pristine Si₀.₅Ge₀.₅(100) with buckled dimers in a p(2×2) arrangement, Hf atom (bonded to 3 N and 5 C, and to Ge of the surface) of intact adsorbed HfCp(NMe2)3, adsorbate coverage of 0.82 per nm²; HSE06 ΔSCF on r²SCAN+rVV10 geometries (remark: its lab check passed, but had no case like this; one random arrangement of the alloy; partly dissociated, with a bond stretched by over 18%; its calibration, in a metal, may not carry over; at best metastable, as a reacted form is lower; less sure for a transition metal in a compound); core-level Hf 4f7/2 binding energy (from the vacuum level of the adsorbate-free surface, calibrated to one measured line): 20.71 eV
bare (110)-oriented tantalum surface, ordered monolayer of the amine C6H7N (R-NH2 → RNH2*, R = phenyl), molecules packed at 4.35 per nm², 2 to a cell; BEEF-vdW on rev-vdW-DF2 geometries (remark: this kind of calculation missed its lab check; such changes were mostly too negative; not every molecule is bonded to the surface; a ring has leant over, and binds through its carbons); change in work function on coating: -1.65 eV
SiH3SiH2SiH2 adsorbed on Si-terminated CoSi2(111) precovered with 1.3 iPr-amd per nm², 1.49 nm² cell, iPr-amd: N,N'-diisopropylacetamidinate; rev-vdW-DF2; net Bader charge on the adsorbate: -0.15 e; work function change on adsorption: 0.06 eV; highest harmonic wavenumber of the adsorbate: 2141 cm-1
Si₄O₅N₂ glass, reaction Si-O + HCl → Si-Cl + H-O of one molecule with one Si-O bond, averaged over 3 representative bonds; rev-vdW-DF2 on r²SCAN+rVV10 geometries (remark: the same calculation in r2SCAN+rVV10 missed its lab check on reaction energies; a learned potential made the glass; many such bonds gave no path; at some sites the attacked bond doesn't fully break); reaction energy (from the free gas and the empty glass, negative if favourable): 1.30 eV
rutile SnO2 (space group P42/mnm), Zn on Sn's site next to interstitial H, charge -1, C1 symmetry, local vibrational mode: the highest of 2, mainly a stretch of O-H; r2SCAN meta-GGA; share of the mode's kinetic energy (on the defect's H): 0.94; share of the mode's kinetic energy (on an O 0.98 Å from the defect's H): 0.06; angle of the motion from the c axis (for the defect's H): 67 degrees
an intermediate of the gas-phase ligand exchange WOF4 + BCl3 → WOClF3 + BCl2F, singlet, with both the old and the new bonds; PW6B95-D3(BJ)//ωB97X-D3(BJ) (remark: not checked against measurements); enthalpy at 298 K relative to the separated reactants: 4.9 kJ/mol
(V_O + F) complex near the SiO₂/Si₀.₇₅Ge₀.₂₅(001) interface with Si₀.₇₅Ge₀.₂₅ coherently strained to Si, 5.6 Å deep in a-SiO₂, measured from interface 1; HSE06 hybrid DFT (remark: one site in one model); net spin moment (charge state 0): 1 μB; length of the F atom's shortest bond, to Si (charge state 0): 1.584 Å; intrinsic atomic orbital (IAO) charge of the F atom (charge state 0): -0.53 e; largest Hirshfeld spin of one atom, on Si (charge state 0): 0.65 μB
gaseous GaH(NH2)2, name: diamidohydridogallium; binary-encounter-Bethe (BEB) theory on G0W0 levels//ωB97X-D3(BJ) (remark: not checked against measurements); electron-impact ionization rate coefficient (Maxwellian electrons, kT = 2 eV): 3e-16 m³/s; electron-impact ionization rate coefficient (Maxwellian electrons, kT = 3 eV): 2.2e-15 m³/s; electron-impact ionization rate coefficient (Maxwellian electrons, kT = 5 eV): 1.3e-14 m³/s; electron-impact ionization rate coefficient (Maxwellian electrons, kT = 10 eV): 6.5e-14 m³/s
tungsten (110) surface, bare before adsorption, with 1.2 × 10¹⁴ I atoms/cm² adsorbed, cell area 0.85 nm²; r²SCAN+rVV10; number of broken back bonds in the cell: 0
platinum at the coincidence-lattice interface of rhodium (111) with the aluminum-terminated (0001) face of α-phase Al₂O₃, substitutional at the most loosely packed Rh site, 0.75 nm² per solute, 3:1 supercell matching, rotation 30°, in-plane strain in Al₂O₃ of -2.2% and -2.2%; r2SCAN meta-GGA (remark: not checked against measurements; an idealized interface, with no sites tried inside the Al2O3; the cell's two interfaces act on each other across the thin layer; the host has moments that may be an artifact); segregation energy from a substitutional site in bulk Rh (negative if bound): 0.04 eV
wurtzite zinc(II) oxide, vacancy-silicon pair (VZn–SiZn), charge 0, C1 symmetry, local vibrational mode: the 4th highest of 5 found about its light atoms, mostly of atoms other than the defect's Si; r2SCAN meta-GGA (remark: its lab check passed, but had no case like this; further local modes may be missing); isotope shift of the harmonic wavenumber (³⁰Si in place of ²⁸Si at the defect's Si): -1.4 cm-1
amorphous In-Ga-Zn oxide (In:Ga:Zn = 1:1:2), O atom (bonded to 1 Ga and 3 Zn; 2.93 Å from the defect) at an O vacancy holding one H (charge +1; as H on metal; the missing O was bonded to 1 Ga and 3 Zn; nearest metals Zn at 1.8 Å, Zn at 1.8 Å, Zn at 2.2 Å, Ga at 2.7 Å and Zn at 3.3 Å); HSE06 on r²SCAN geometries (remark: such values missed their lab check; a learned potential made the glass); quadrupole coupling C_Q of ¹⁷O: -2.37 MHz
bare 4H-SiC(11-20), C atom (bonded to H, N and C, and to C of the surface; one of 2 alike) of intact adsorbed pyridine, coverage 0.93 per nm²; PBEsol ΔSCF on r²SCAN+rVV10 geometries (remark: not checked against measurements); core-level C 1s binding-energy shift (relative to C bonded to H, N and C in gaseous pyridine): -0.35 eV
non-polar orthorhombic (Pbcn) HfO2 with Mg on 6.25% of the cation sites and W on 6.25% of the cation sites, stress-free, one quasi-random Hf28Mg2W2O64 cell; r2SCAN meta-GGA (remark: not checked against measurements); shortest edge of the pseudocubic cell: 4.878 Å; middle edge of the pseudocubic cell: 5.206 Å; longest edge of the pseudocubic cell: 5.735 Å
non-crystalline In–Ga–Zn oxide with [In]:[Ga]:[Zn] = 1:1:4, O atom (bonded to 2 In and 2 Zn; 3.42 Å from the defect) at an O vacancy holding one H (charge +1; as H on metal; the missing O was bonded to 1 In, 1 Ga and 2 Zn; nearest metals Ga at 1.8 Å, Zn at 2.0 Å, In at 2.5 Å, Zn at 2.6 Å and Ga at 3.2 Å); r2SCAN meta-GGA (remark: not checked against measurements; a learned potential made the glass; without the cell's charged background, about 0.2 eV higher per unit of positive charge; with the core hole its sign may differ); initial-state O 1s binding-energy shift (relative to its element's mean in the defect-free film): 0.21 eV; initial-state O 1s binding-energy shift (relative to the same atom without the defect): 0.19 eV
β-Si3N4(0001) with 6.0 OH and 6.0 NH per nm², after adsorbing 2.7 HF per nm², 1.50 nm² cell; rev-vdW-DF2//r²SCAN+rVV10 (remark: a rebuilt layer, which a real surface needn't reach; the starting surface has a lower form); shift of the vacuum level from the unmodified surface (against the potential deep in the slab): -1.16 eV
ZrC (space group Fm-3m), Pt migration by the vacancy mechanism, on C's site, paired with a vacancy of C; PBEsol on r²SCAN geometries (remark: not checked against measurements; activation energies built on it missed their lab check); migration barrier (in all three dimensions): 3.33 eV; top of the highest hop in which the guest moves (above the lowest guest-vacancy pair): 1.82 eV
cubic scandium(III) oxide, scandium-site platinum (PtSc), at the 24d position, 6 × O at ⟨d⟩ = 2.12 Å, dopant-favourable limit of the growth conditions (Δμ_Pt = 0 eV, Δμ_Sc = -8.01 eV, zero = pure element); r²SCAN with HSE06 band edges (remark: not checked against measurements); formation energy with Fermi level at valence band top (charge +3): -2.41 eV; formation energy with Fermi level at valence band top (charge +2): -2.11 eV; formation energy with Fermi level at valence band top (charge +1): -1.11 eV; formation energy with Fermi level at valence band top (charge 0): 1.59 eV; formation energy with Fermi level at valence band top (charge -1): 4.52 eV; formation energy with Fermi level at valence band top (charge -2): 8.74 eV
an N dangling bond (backed by three Ga) with added F near the interface of Al2O3 on GaN(0001), 1.3 Å into the GaN from interface 2, the N face, (000-1), of GaN against Al2O3; TASK (remark: one site in one model; a lower structure may be missing; the passivant doesn't stay bonded at the defect; the defect moves or rebonds away from this site; its depth differs with its charge; the same calculation in HSE06 missed its lab check); transition level above valence band of GaN (-1/-2): 1.49 eV
cristobalite-like germanium(IV) selenide (space group I4̄2d), germanium-site silver (AgGe); DD-RSH-CAM (remark: this charge state isn't settled); distance from the Ag atom to its nearest neighbour, Se (charge 0): 2.52 Å; displacement of the Ag atom from the lattice site (charge 0): 1.87 Å; distance from the Ag atom to its nearest neighbour, Se (charge -1): 2.51 Å; displacement of the Ag atom from the lattice site (charge -1): 1.73 Å; distance from the Ag atom to its nearest neighbour, Se (charge -2): 2.58 Å; displacement of the Ag atom from the lattice site (charge -2): 0.03 Å
tetragonal (P42/nmc) ZrO2 with Al on 3.12% of the cation sites and Cl on 1.56% of the anion sites, stress-free, one quasi-random Zr31AlO63Cl cell; HSE06 on r²SCAN+rVV10 geometries (remark: not checked against measurements); highest filled level relative to the polar Pca21 phase's (aligned at the anions): -0.02 eV; lowest empty level relative to the polar Pca21 phase's (aligned at the anions): 0.03 eV
Ir (iridium) (space group Fm3̄m), randomly distributed W_Ir substitutional defects, 12.0 defects per 100 lattice sites; r²SCAN on PBEsol geometries; density of states at the Fermi level: 0.77 states/(eV atom)
Al₃O₃N glass, reaction Al-N + NH3 → Al-NH2 + H-N of one molecule with one Al-N bond, at one 1.88 Å bond picked for a low transition state and for a low product, with the attacked Al bonded to 4 O and 1 N, and the leaving N to 4 Al at angles of 89°, 109° and 110° to the bond; PBE0-D3(BJ) on r²SCAN+rVV10 geometries (remark: barely checked against measurements; a learned potential made the glass; other bonds change too; probably about 0.2 eV too low, to judge by coupled cluster on molecules; the search is unsure in glasses with a metal; the attacked bond doesn't fully break); transition-state energy (relative to the free gas and the empty glass): 1.18 eV
gaseous SiCl2(thf), name: dichloro(tetrahydrofuran)silicon; G0W0@ωB97X-D3(BJ)//ωB97X-D3(BJ) (remark: not checked against measurements); binding energy of occupied level 23 (counted from the highest, with levels of like energy grouped): 33.4 eV
unfunctionalized MgO(100), ordered monolayer of the alcohol C8H18O (R-OH → RO* + H*, R = octyl, H* on a surface anion); optB88-vdW on rev-vdW-DF2 geometries (remark: not checked against measurements; a small difference, which magnifies errors; at one density or more, protons moved, so the layer isn't quite the equation's product); reaction energy per added molecule (on going from 3.25 to 3.79 per nm², negative if favourable): -1.5 eV; reaction energy per added molecule (on going from 3.79 to 4.55 per nm², negative if favourable): -2.2 eV
HCN* → CH* + N* on Si-terminated TaSi₂(101̄2) with 7.9 Si/nm² preadsorbed, A = 1.53 nm²; harmonic transition-state theory on rev-vdW-DF2 (remark: this method missed its lab check on clean surfaces' barriers); log10 of the forward rate constant in s⁻¹ (200 °C): 1.7; log10 of the forward rate constant in s⁻¹ (300 °C): 3.7; log10 of the forward rate constant in s⁻¹ (400 °C): 5.1; log10 of the reaction probability per collision from the gas (300 °C): -0.8
gas-phase dissociation NbPhCl4⁻ → NbPhCl3 + Cl⁻; ωB97M-V//ωB97X-D3(BJ) (remark: not checked against measurements); dissociation energy at 0 K: 2.46 eV
clean β2(2×4)-reconstructed GaAs(001), reaction Si2H6(g) → SiH3* + SiH3* (dissociative adsorption) at the two atoms of one dimer (bare As and bare As), one of the top dimers, in-plane cell area 2.55 nm²; r²SCAN+rVV10 (remark: not checked against measurements); adsorption energy before reaction (negative if bound): -0.51 eV; reaction energy (from the separated reactants to the product): 0.85 eV
c-elemental silicon, tin-selenium pair (SnSi–SeSi), total magnetization (μB): 0 for q = +2, 1 for q = +1; HSE06 hybrid DFT (remark: such values missed their lab check); relaxation energy (charge +2, from the geometry of charge +1): 0.04 eV; Huang Rhys factor (charge +2, from the geometry of charge +1): 1.5; effective phonon energy (charge +2, along the +2/+1 configuration coordinate): 24 meV; relaxation energy (charge +1, from the geometry of charge +2): 0.03 eV; Huang Rhys factor (charge +1, from the geometry of charge +2): 1.4; effective phonon energy (charge +1, along the +2/+1 configuration coordinate): 22 meV
reaction MoO2(acac)2* → MoO2(CH3C(O)CHC(CH2)O)(acac)* + H* on Mo(321) precovered with 7.8 O per nm², 1.67 nm² cell, acac: acetylacetonate; rev-vdW-DF2 (remark: this method missed its lab check on clean surfaces' barriers; the clean surface was searched harder than the layer; it binds differently on the clean surface); energy of the transition state less that on the clean surface, both relative to the gas: 3.40 eV
Ge substituting for Ti in amorphous Ti₄₂Si₈N₅₀, site average; r2SCAN meta-GGA (remark: not checked against measurements; a learned potential made the glass; other atoms move most in some hops; some hops don't start from their lowest state; sites were chosen for an easy hop of the host's atom); barrier to hop into a neighbouring Ti vacancy: 0.64 eV; activation energy of the vacancy hop relative to Ti's own (barrier difference less binding): -0.77 eV
CaMgSi₂O₆ glass, reaction Ca-O + NH3 → Ca-NH2 + H-O of one molecule with one Ca-O bond, for one 2.38 Å bond chosen for a low-energy transition state, attacked Ca bonded to 5 O, leaving O bonded to 1 Si and 3 Ca at 112°, 118° and 136° to that bond; transition-state theory on r²SCAN+rVV10 (remark: not checked against measurements; a learned potential made the glass; other bonds change too; no tunnelling or back reaction); log10 of the prefactor in s⁻¹ (including the zero-point term, 25 °C): 14.1; log10 of the prefactor in s⁻¹ (including the zero-point term, 400 °C): 13.7; log10 of the prefactor in s⁻¹ (including the zero-point term, 900 °C): 13.7